Computed values

Calculations on RbTi$_3$TaSi$_6$As$_2$ (Amm2, No. 38) with r²SCAN yield a ΔE$_f$ of -0.57 eV per atom. With r²SCAN, we obtain for MnScHf$_2$N$_4$ (P4/mmm, No. 123) a ΔE$_f$ of -1.72 eV per atom. Calculations on Rb$_3$BaGd$_2$Lu$_2$O$_7$N (Cm, No. 8) with r2SCAN+rVV10 yield a ΔE$_f$ of -2.75 eV per atom. With r²SCAN, we obtain for InTi$_2$OTe$_2$ (P4/mmm, No. 123) a ΔE$_f$ of -1.33 eV per atom. Calculations on KNaUSiO$_6$ (P4$_2$/m, No. 84) with r²SCAN yield a ΔE$_f$ of -2.91 eV per atom. With r²SCAN, we obtain for SmBO$_3$ (samarium orthoborate) (C2/c, No. 15) a ΔE$_f$ of -3.31 eV per atom. With r²SCAN, we obtain for NbTcTe (F$\bar{4}$3m, No. 216) a ΔE$_f$ of -0.25 eV per atom. With r²SCAN, we obtain for CaY$_4$O$_4$TeF$_4$ (P4/mmm, No. 123) a ΔE$_f$ of -3.87 eV per atom. Calculations on CdI$_2$ (cadmium diiodide) (P4$_2$/nmc, No. 137) with r2SCAN+rVV10 yield a ΔE$_f$ of -0.68 eV per atom. As measured, CdI2 (phase not stated) has a formation enthalpy of -203 kJ/mol (298 K). Calculations on AlP (aluminum monophosphide) (Pbca, No. 61) with r2SCAN+rVV10 yield a ΔE$_f$ of -0.68 eV per atom. When AlP (F-43m) is measured, the formation enthalpy is -166.5 kJ/mol (single crystal, 298 K). With r²SCAN, we obtain for Mg$_9$Te$_2$Se$_5$S$_2$ (Pmn2$_1$, No. 31) a ΔE$_f$ of -1.39 eV per atom. With r²SCAN, we obtain for VMo$_2$C$_2$ (Cmcm, No. 63) a ΔE$_f$ of -0.23 eV per atom.